- KAlHf2O6 in P4/mmm: MACE-MPA-0 (machine-learned potential) (remark: without LO-TO splitting) top optical phonon 818 cm-1